compound & theory & remark & result \\
\hline
amorphous Zr₂₂.₇La₆.₄Y₃.₉Al₂.₅O₆₄.₅ & r²SCAN+rVV10 & a learned potential made the glass & density (d) 5.486 g/cc; Young's modulus E 123 GPa; average cation coordination number 6.46; average bond distance 2.212 Å; formation energy -3.68 eV/atom \\
glassy aluminum lanthanum oxynitride (Al0.73La0.27O0.644N0.571) & r²SCAN+rVV10 & a learned potential made the glass & density (d) 4.279 g/cc; Young's modulus E 132 GPa; average cation coordination number 4.74; average bond distance 2.106 Å; formation energy -2.39 eV/atom \\
amorphous germanium-tellurium (32 at.% Ge and 68 at.% Te) & r²SCAN+rVV10 & a learned potential made the glass & density (d) 5.458 g/cc; Young's modulus E 22.0 GPa; ⟨CN⟩ 2.74; average bond distance 2.696 Å; formation energy 0.0617 eV/atom \\
amorphous Zn₂₈.₉Si₆.₇Al₅.₈Ga₃.₁O₅₅.₆ & r²SCAN with HSE06's shift & a learned potential made the glass & refractive index at 633 nm 1.829 \\